r²SCAN+rVV10 predicts that the reaction Br(g) → Br(surface) on initially clean Mo(211) after adsorption of 16.5 Br atoms per nm² (surface unit cell of 0.97 nm²) (remark: this method missed its lab check; a rebuilt layer, which a real surface needn't reach; r2SCAN+rVV10's magnetism here may be an artefact) has a mean reaction energy (from zero up to this coverage) of -2.87 eV.